First-principles data

[hybrid DFT (HSE06)] monoclinic AuLuSe2 (P21/c, #14): calculated bandgap energy = 2.3 eV
[hybrid DFT (HSE06)] CsAu2As (R-3m): calculated bandgap energy = 2.1 eV
[DFT (r2SCAN)] tetragonal HgCoSe4C4N4 (I-4, #82): calculated bandgap energy = 1.8 eV
[r²SCANh] cubic NiMg3S4 (Pm-3m, #221): calculated bandgap energy = 2.1 eV
[hybrid DFT (HSE06)] trigonal CsScSe2O8 (P-3, #147): calculated bandgap energy = 6.4 eV
[hybrid DFT (HSE06)] orthorhombic NbCuK2S4 (Fddd, #70): calculated bandgap energy = 3.0 eV
[hybrid DFT (HSE06)] tetragonal Be5Cl6F4 (I-4, #82): calculated bandgap energy = 7.8 eV
[HSEsol] orthorhombic InYSe2 (Amm2, #38): calculated bandgap energy = 0.3 eV
[hybrid DFT (HSE06)] tetragonal Ba2ClF3 (P4mm, #99): calculated bandgap energy = 7.3 eV
[hybrid DFT (HSE06)] monoclinic In2Rb2H3 (C2/m, #12): calculated bandgap energy = 0.9 eV
[hybrid DFT (HSE06)] trigonal PtCu2Br6 (P-31m, #162): calculated bandgap energy = 0.7 eV
[hybrid DFT (HSE06)] Cd2SnSe4 (I-4): calculated bandgap energy = 1.7 eV
[r²SCAN+rVV10] TlFeSe2 (Fdd2): calculated bandgap energy = 0.8 eV [experiment: TlFeSe2 (C2/m): band gap 0.68 eV (electrical conductivity vs temperature)]
[hybrid DFT (HSE06)] tetragonal K4Cs2AsP (P4/mmm, #123): calculated bandgap energy = 1.9 eV
[hybrid DFT (HSE06)] Cs2NaVS4 (Fddd): calculated bandgap energy = 2.7 eV
[r²SCAN+rVV10] Sr4Ni11O25 (P-1): calculated bandgap energy = 0.0 eV
[r²SCAN+U] monoclinic Co5O8 (C2/m, #12): calculated bandgap energy = 1.4 eV
[r²SCAN+rVV10] tetragonal TiTl2Br6 (P4/mnc, #128): calculated bandgap energy = 1.6 eV
[DFT (r2SCAN)] ScTiO3 (R3c): calculated bandgap energy = 0.0 eV
[DFT (r2SCAN)] monoclinic Zr5Ca4Te4O26 (C2, #5): calculated bandgap energy = 2.0 eV
[hybrid DFT (HSE06)] monoclinic Bi2AuCuNa4 (C2/m, #12): calculated bandgap energy = 0.8 eV
[DD-RSH-CAM with spin-orbit coupling] γ-In2Se3 (P61, #169): calculated bandgap energy = 2.2 eV [experiment: band gap 1.81 eV (γ)]
[hybrid DFT (HSE06)] rhombohedral CH3NH3SnI3 (R3m, #160): calculated bandgap energy = 1.1 eV
[hybrid DFT (HSE06)] SiBrF3 (R3m): calculated bandgap energy = 7.0 eV
[DFT (r2SCAN)] orthorhombic HgSiO3 (Pnma, #62): calculated bandgap energy = 3.0 eV
[DD-r²SCANH] α-CaAlF5 (C2/c): calculated bandgap energy = 13.8 eV
[r²SCAN+U] monoclinic FeCs3F5 (C2/m, #12): calculated bandgap energy = 3.6 eV
[r²SCAN+rVV10] orthorhombic SnCdFr2Po4 (Fddd, #70): calculated bandgap energy = 0.6 eV
[DFT (r2SCAN)] monoclinic CuSi2P3 (Cc, #9): calculated bandgap energy = 0.5 eV
[hybrid DFT (HSE06)] K2AgAuS2 (Pmma): calculated bandgap energy = 3.0 eV
[DFT (r2SCAN)] tetragonal Nb2EuLi2O7 (I4/mmm, #139): calculated bandgap energy = 0.0 eV
[hybrid DFT (HSE06)] cubic Bi2Au3K3 (I-43m, #217): calculated bandgap energy = 0.5 eV